Simulation summary

compound & system & theory & remark & result \\
\hline
H⁺ dissociation from C₆H₁₀NO₆⁺ (the conjugate acid of C₆H₉NO₆) in aqueous medium & ligand, in any protonation state: nitrilotriacetate & PBE0-D3(BJ)/SMD//B3LYP-D4 with 12 explicit outer waters & the method's mean absolute error on like measurements is 1.6 log units; a structure keeps a stray imaginary mode & pKa at 25 °C -0.1 \\
P42/nmc tetragonal ZrO₂:(Sc,F), Sc on 3.12% of cation sites, F on 1.56% of anion sites & stress-free, one quasi-random Zr31ScO63F cell & DFT-LDA & not checked against measurements & mean optical permittivity 5.54 \\
Al(dmap)Cl adsorbed on Al/Ni-terminated NiAl(110) & dmap: 1-dimethylamino-2-propoxide & RPBE//rev-vdW-DF2 & the same calculation in rev-vdW-DF2 missed its lab check & formation energy (against Al(s), CH4(g), H2O(g), NH3(g), HCl(g) and H2(g)) 2.71 eV \\
initially clean α-Al₂O₃(0001) surface with 10.2 O atoms per nm² each replaced by 2 F & removal of one surface atom as AlF3(g), 1.37 nm² cell & HSE06//r2SCAN+rVV10 & not checked against measurements; a rebuilt layer, which a real surface needn't reach; an upper bound & removal energy (at the easiest site found, with any ligands taken from the surface) 2.11 eV \\
clean Co(0001) & reaction Ru(EtCp)2 → C14H17Ru* + H* (by C-H scission; Ru(EtCp)2 = bis(ethylcyclopentadienyl)ruthenium) at a full inhibitor layer of 3-hexyne (bound by hexyne → C6H9* + ½ H2; 3.4 per nm²), less one molecule per cell,, 1.47 nm² cell, gas at 10 Pa & transition-state theory on rev-vdW-DF2//r2SCAN+rVV10 & not checked against measurements; assumes that the H is carried off; with estimated vibrations & log10 of the net rate per site in s⁻¹, ignoring competing reactions (150 °C) -3.7; log10 of the net rate per site in s⁻¹, ignoring competing reactions (250 °C) -3.2; log10 of the net rate per site in s⁻¹, ignoring competing reactions (350 °C) -2.9 \\
gaseous HfCl2(OMe)2 & name: dichlorodimethoxohafnium & ωB97X-D3(BJ) & - & Hf-Cl distance (center to ligand) 2.363 Å; Hf-O distance (center to ligand) 1.895 Å; Cl-Hf-Cl angle 111 degrees; Cl-Hf-O angle 109 degrees; O-Hf-O angle 110 degrees \\
aqueous conversion of [Co(C3H5NO2S)(H2O)3] (octahedral, quartet, ligand bound by 1 amine N, 1 carboxyl O and 1 thiol S) to [Co(C3H5NO2S)(H2O)2] (trigonal bipyramidal, quartet, ligand bound by 1 amine N, 1 carboxyl O and 1 thiol S) & balanced by liquid water; ligand, in any protonation state: L-cysteinate & ωB97M-V/SMD//B3LYP-D4 with no outer waters & not checked against measurements & standard Gibbs energy change at 25 °C 4.7 kJ/mol \\
the aqueous cleavage of the Si-Si bond of SiH-Si under the dimer of a nine-atom cage cut from Si(100) and capped with H (a cluster model of silicon) by F⁻ & 3 further explicit waters, etchant at 1 mol/L, direct path with no adduct & ωB97M-V/SMD//B3LYP-D4 & this method missed its lab check & electronic energy of the reactant complex relative to the separated reactants -24.1 kJ/mol; electronic energy of the first transition state relative to the separated reactants (Si-F forms and Si-Si breaks) 39.7 kJ/mol; electronic energy of the intermediate relative to the separated reactants (with the bond broken and a new group on the center) 20.7 kJ/mol; electronic energy of the second transition state relative to the separated reactants (H transfer) 75.6 kJ/mol; electronic energy of the product complex relative to the separated reactants -85.4 kJ/mol \\